DFT results

Calculations on antipolar orthorhombic Pbca HfO2 with cation fractions of 6.25% yttrium and 6.25% vanadium (0 GPa, Hf28Y2V2O64 quasirandom supercell, single configuration) with DFT-LDA (remark: not checked against measurements) yield a computed E_g (counting any defect levels) of 1.73 eV.

With HSE06 on r2SCAN+rVV10 geometries, we obtain for non-polar orthorhombic HfO2 (space group Pbcn) co-doped with 6.25 cat.% Ca and 12.5 cat.% Ta (0 GPa, Hf26Ta4Ca2O64 quasirandom supercell, single configuration) (remark: not checked against measurements) a computed E_g (counting any defect levels) of 5.44 eV.

With r2SCAN meta-GGA, we obtain for sphalerite-type AlN with Be and Si occupying 16.7% and 16.7% of the cation sublattice, respectively (0 GPa, Al32Be8Si8N48 quasirandom supercell, single configuration) (remark: the same calculation in HSE06 missed its lab check) a computed E_g (counting any defect levels) of 3.42 eV.

With DFT-LDA, we obtain for a bilayer of GaSe-type GaInS2 (S-Ga-In-S from the bottom) on GaSe in AbbA CbbC stacking (site letters run upward, cations lowercase and anions uppercase, layers constrained to equal in-plane lattice constants) (remark: not checked against measurements) a computed E_g of 1.39 eV.

Calculations on wurtzite-phase AlN in which 25% of the cations are replaced by magnesium and 25% by hafnium, with the substituents filling neighboring basal cation layers one by one (lowest unconstrained ferroelectric switching pathway identified for 48 f.u., Al24Mg12Hf12N48 supercell, zero external stress) with HSE06 on r2SCAN+rVV10 geometries yield a computed E_g (at the transition state) of 3.52 eV.

Calculations on monoclinic (P21/c) HfO2 with Ba on 6.25% of the cation sites and compensating vacancies on 3.12% of the O sites (clamped to the polar phase's (111) plane at 0% biaxial strain, in its own lowest orientation, one quasi-random Hf30Ba2O62 cell) with DFT-LDA (remark: not checked against measurements; the monoclinic phase is strongly distorted) yield a computed E_g (counting any defect levels) of 3.77 eV.

Calculations on perovskite-type BaZrO3 with 2 Sc on the Zr sublattice and 1 vacancy on the O sublattice per 8 formula units (lowest-energy configuration in the search, zero-stress geometry, symmetry P4/mmm) with DD-PBE0 on r2SCAN+rVV10 geometries (remark: not checked against measurements; its symmetry isn't settled) yield a computed E_g of 4.63 eV.

Calculations on wurtzite GaN co-doped with Be (8.33% of cation sites) and Ti (8.33% of cation sites) (zero external stress, single Ga40Be4Ti4N48 SQS cell, concerted ferroelectric switching via layered hexagonal geometry) with HSE06 on r2SCAN+rVV10 geometries yield a computed E_g (at the transition state) of 2.80 eV.